Computed values

Calculations on Cu1 F3 Tl1 (I4/mcm) with r²SCAN yield a transport spin polarization for the optimal current direction of 0.0 %, a largest altermagnetic splitting between spin-up and spin-down bands of 0.00 eV, an average altermagnetic (AM) splitting of opposite-spin bands of 0.000 eV and an energy gain of the most stable altermagnetic configuration over the lowest non-altermagnetic one of -18.0 meV per magnetic atom.

With r²SCAN, we obtain for Cu1 Dy2 O4 (Cmce) (remark: 4f levels left out) a theoretical band gap of 0.72 eV.

With r2SCAN+rVV10, we obtain for Cs1 Mo1 Nb1 S3 Tc1 (P2_1/m) a crystallographic density Dx of 5.19 g/cm³, a cohesion energy of 5.26 eV atom⁻¹ and a N(EF) of 0.101 per eV per atom.

With r²SCAN, we obtain for Ca1 Co2 Si5 (P4mm) a crystallographic density Dx of 4.28 g/cm³, a signed distance to the hull of all other phases (positive above) of 107 meV atom⁻¹, a cohesion energy of 4.71 eV atom⁻¹ and a N(EF) of 0.43 per eV per atom.